Computed values

monoclinic TiCuAl₅ (Cm) by DFT-PBEsol => near-Fermi-level density of states (DOS, window half-width ≈ 0.4 eV) 0.576 states/eV per atom
alpha-FeSi₂, Ge_Si defect, 1 in 16 by DFT-HSE06 => near-Fermi-level density of states (DOS, window half-width ≈ 0.4 eV) 0.277 states/eV per atom
monoclinic Co₂Cu₃ (C2/m) by r2SCAN+rVV10 => near-Fermi-level density of states (DOS, window half-width ≈ 0.4 eV) 0.704 states/eV per atom, spin polarization near EF -59.41 %, maximum spin magnetic moment on a single atom 1.869 μB
tetragonal Y₂ScGa₉ (P4/mmm), Yᵢ⁰ defect, 24-atom cell by DFT-PBEsol => near-Fermi-level density of states (DOS, window half-width ≈ 0.4 eV) 0.409 states/eV per atom
tetragonal Ta₃W₄Cr (P4/mmm), Mo_W defect (14-fold site), 1 in 16 by optB86b-vdW => near-Fermi-level density of states (DOS, window half-width ≈ 0.4 eV) 0.573 states/eV per atom
Mg2Ir5B2Ge (P4/mbm) by HISS => near-Fermi-level density of states (DOS, window half-width ≈ 0.4 eV) 0.101 states/eV per atom
trigonal Hf₆NiSe₂ (P31m), Niᵢ⁰ defect, 27-atom cell by DFT-r2SCAN => near-Fermi-level density of states (DOS, window half-width ≈ 0.4 eV) 0.598 states/eV per atom
orthorhombic TaW₃Nb (Fmm2) by DFT-PBEsol => near-Fermi-level density of states (DOS, window half-width ≈ 0.4 eV) 0.577 states/eV per atom, modulus of rigidity (Hill average) 106.4 GPa, Hill Young's modulus EH 282.1 GPa, Poisson's ratio νH in the Hill approximation 0.326, longitudinal sound velocity vl (polycrystalline) 4.946 km/s, transverse wave speed cT in a polycrystalline solid 2.516 km/s
monoclinic MoPAs (C2/m) by optB88-vdW => near-Fermi-level density of states (DOS, window half-width ≈ 0.4 eV) 0.324 states/eV per atom
tetragonal Hf₃Pd₅ (P4/mmm) by DFT-r2SCAN => near-Fermi-level density of states (DOS, window half-width ≈ 0.4 eV) 0.498 states/eV per atom
ZrRuSi (Cc), neutral Si vacancy (next to 3 Ru and 6 Zr), 36-atom cell by AM05 => near-Fermi-level density of states (DOS, window half-width ≈ 0.4 eV) 0.512 states/eV per atom
La3Cu (Pnma), Sr substituting for La (15-fold site), 1 in 24 by BEEF-vdW => near-Fermi-level density of states (DOS, window half-width ≈ 0.4 eV) 1.413 states/eV per atom
cubic ZrCrNi₄ (F4̄3m), Ni_Zr⁰ defect, 24-atom cell by DFT-HSE06 (remark: not the ground state) => near-Fermi-level density of states (DOS, window half-width ≈ 0.4 eV) 0.466 states/eV per atom, spin polarization near EF -24.24 %, net magnetic moment of the simulation cell (spin only) 25.19 μB, maximum spin magnetic moment on a single atom 3.740 μB
tetragonal NiSe₂ (I4₁/amd) by HSE03 => near-Fermi-level density of states (DOS, window half-width ≈ 0.4 eV) 0.298 states/eV per atom
tetragonal LaPd₄Se₂ (P4₂/mnm), Te_Se defect, 1 in 8 by HISS => near-Fermi-level density of states (DOS, window half-width ≈ 0.4 eV) 0.325 states/eV per atom
cubic Sr₃MgP (Pm3̄m), Mg_Sr⁰ defect, 40-atom cell by optB88-vdW => near-Fermi-level density of states (DOS, window half-width ≈ 0.4 eV) 0.795 states/eV per atom
tetragonal TiPt₆Ga (P4/mmm), Fe_Pt defect (next to 2 Ga, 8 Pt and 2 Ti), 1 in 24 by HISS => near-Fermi-level density of states (DOS, window half-width ≈ 0.4 eV) 0.259 states/eV per atom, spin polarization near EF -18.09 %, net magnetic moment of the simulation cell (spin only) 5.336 μB, maximum spin magnetic moment on a single atom 3.513 μB
NbCoAl5 (P4/mmm) by DFT-HSE06 => near-Fermi-level density of states (DOS, window half-width ≈ 0.4 eV) 0.383 states/eV per atom
rhombohedral Pt₂Ni₃ (R3̄m) by DFT-r2SCAN => near-Fermi-level density of states (DOS, window half-width ≈ 0.4 eV) 0.946 states/eV per atom, spin polarization near EF -64.28 %, maximum spin magnetic moment on a single atom 0.952 μB
tetragonal Cu₂NiZnTe₄ (I4̄2m), P_Te defect, 1 in 16 by MS0 => near-Fermi-level density of states (DOS, window half-width ≈ 0.4 eV) 0.663 states/eV per atom
cubic Ni₇Al (Fm3̄m), Bᵢ⁰ defect, 32-atom cell by optPBE-vdW => near-Fermi-level density of states (DOS, window half-width ≈ 0.4 eV) 1.272 states/eV per atom, spin polarization near EF -26.26 %, maximum spin magnetic moment on a single atom 0.358 μB
rhombohedral Au₂CuIn₂Sn (R3m) by DFT-PBEsol => near-Fermi-level density of states (DOS, window half-width ≈ 0.4 eV) 0.361 states/eV per atom
rhombohedral Sc₄Zn₃Al (R3̄m), Zn_Sc⁰ defect (8-fold site), 32-atom cell by vdW-DF3-opt1 => near-Fermi-level density of states (DOS, window half-width ≈ 0.4 eV) 0.763 states/eV per atom
tetragonal AuCu₂GaS₄ (I4̄2m), Cl_S defect, 1 in 16 by DFT-r2SCAN => near-Fermi-level density of states (DOS, window half-width ≈ 0.4 eV) 0.547 states/eV per atom